Simulation summary

compound, symmetry, case, method, remark, result
Zr4NiGa, "I422, No. 97", -, OFR2, -, DOS within ~0.2 eV of EF 1.129 states/eV per atom
Fe2Pd7(001) slab, "Fmmm, No. 69", slab thickness = 11.6 Å, optPBE-vdW, -, DOS within ~0.2 eV of EF 0.811 states/eV per atom; electron spin polarization in an energy window around EF -51.42 %; largest local spin magnetic moment μ_spin 3.312 Bohr magnetons
W5As4, I4/m, "(110) surface, 13.6 Å film", r²SCAN+SOC, -, DOS within ~0.2 eV of EF 0.513 states/eV per atom
Y6GaSn2(10-10) slab, "P-62m, No. 189", slab thickness = 21.3 Å, DFT-PBEsol, -, DOS within ~0.2 eV of EF 1.610 states/eV per atom
ScZnIn2, Cmcm, "(001) surface, 12.4 Å film", DFT-HSE06, -, DOS within ~0.2 eV of EF 0.565 states/eV per atom
RuIrNi2Al4(11-20) slab, "R-3m, No. 166", slab thickness = 10.4 Å, DFT-r2SCAN, doubtful, DOS within ~0.2 eV of EF 0.436 states/eV per atom
Mn2Fe3Pt2Ni3(110) slab, "P4mm, No. 99", slab thickness = 3.7 Å, HSEsol, not the ground state, DOS within ~0.2 eV of EF 0.260 states/eV per atom; largest local spin magnetic moment μ_spin 4.525 Bohr magnetons
YRu4Sn6(001) slab, "I-42m, No. 121", slab thickness = 14.7 Å, DFT-r2SCAN, -, DOS within ~0.2 eV of EF 0.438 states/eV per atom
BaVN3, Cmcm, "(100) surface, 8.5 Å film", MS0, -, DOS within ~0.2 eV of EF 0.294 states/eV per atom; electron spin polarization in an energy window around EF 13.45 %; largest local spin magnetic moment μ_spin 0.929 Bohr magnetons
Ca8Y, I4/mmm, "(001) surface, 8.2 Å film", DFT-HSE06, -, DOS within ~0.2 eV of EF 0.916 states/eV per atom
LaAg2Si2, I4/mmm, "(100) surface, 8.5 Å film", DFT (LDA), -, DOS within ~0.2 eV of EF 0.499 states/eV per atom
BaSrCuGe, "R3m, No. 160", -, optB88-vdW, -, DOS within ~0.2 eV of EF 0.784 states/eV per atom; average electron speed at the Fermi level 2.743 10⁵ m/s